First-principles data

Q: What does r²SCAN+rVV10 give for the reaction HfCp(NMe2)3 → C11H22HfN3* + H* (by C-H scission; HfCp(NMe2)3 = (cyclopentadienyl)tris(dimethylamido)hafnium) at a full inhibitor layer of HCOOH (bound by HCOOH → CHO2* + ½ H2; 7.4 per nm²) on bare W(110) (1.48 nm² cell) (remark: the inhibitors move aside, over an unknown barrier)?
A: The qB(reacting W, TS) from Bader charge analysis is 0.18 e, the qB(reacting C, TS) from Bader charge analysis is 0.57 e and the qB(reacting H, TS) from Bader charge analysis is -0.22 e.